Calculated properties

When an O atom (neighbours In at 2.10 Å (which has 5 O), In at 2.12 Å (5 O), In at 2.13 Å (5 O); 2.85 Å from the defect) at an O vacancy (charge +2; the missing O was bonded to 1 In, 1 Ga and 1 Zn; nearest metals Zn at 2.3 Å, In at 2.6 Å, Ga at 2.7 Å, Zn at 3.2 Å and In at 3.4 Å) in non-crystalline InGaZnO4 is calculated with LAK on r²SCAN geometries (remark: such values missed their lab check; a learned potential made the glass), the quadrupole coupling C_Q of ¹⁷O is 5.32 MHz and the field-gradient asymmetry η is 0.58.